Calculations on Mo (110) deposited on Ti-terminated Ti3SiC2 (0001) with r2SCAN+rVV10 yield an ideal work of separation (W_sep) of 4.92 J/m², an interfacial work of adhesion (bounded above by 2γ of the metal) of 4.92 J/m², a contact angle of 62.6 deg and an interfacial separation of 2.44 angstrom.